C [Fd-3m], O on C's site next to Sn on C's site, charge +1, spin 1/2, about Cs symmetry, nucleus: C with 4 C at 1.53 to 1.55 Å, 2.35 Å from the atom with the most spin; r2SCAN on HSE06 geometries (remark: in a test radical the isotropic part was over 25% off the all-electron value); ¹³C isotropic hyperfine parameter a_iso: 23.7 MHz; axial component b of the carbon-13 hyperfine tensor (A∥ = a + 2b): 3.18 MHz
4H-silicon carbide, As–Mg complex (As_Si–Mg_Si), 4H polytype, charge +1, spin 1, on the hexagonal site of Si and the quasi-cubic site of Si, about Cs symmetry, nucleus: C with 3 Si at 1.85 to 1.86 Å and 1 Mg at 2.13 Å, with the most spin; r2SCAN on HSE06 geometries (remark: in a test radical the isotropic part was over 25% off the all-electron value); ¹³C isotropic hyperfine parameter a_iso: 34.4 MHz; axial component b of the carbon-13 hyperfine tensor (A∥ = a + 2b): 22.4 MHz